At the HISS level, H interstitial near the nitrided SiO₂/4H-SiC interface on the polar faces (d = 3.5 Å into a-SiO₂ from interface #1, 4H-SiC(0001) (Si face)/SiO₂ (nitrided), CN = 1 (to O) for q = +1, CN = 1 (to Si) for q = -1) (remark: one site in one model; shallow levels aren't counted; its depth differs with its charge) shows a q(E_F = E_VBM), 4H-SiC of 1 e and an equilibrium defect charge with E_F aligned to the bottom of the conduction band of 4H-SiC of -1 e.